Calculations on an As–As defect pair (As_Ge–As_Ge) in rutile GeO₂ in P4₂/mnm, no. 136 (net charge 0 e) with r2SCAN (remark: such values missed their lab check) yield a Ge 2p binding energy shift from the defect-free crystal in the initial-state approximation, for one atom 4.4 Å from the defect centre (lower value of 2 site types at this distance) of -0.18 eV and an initial-state chemical shift of the germanium 2p binding energy, referenced to the perfect lattice, for the atom with the higher value of 2 distinct kinds lying 4.4 Å from the centre of the defect of 0.13 eV.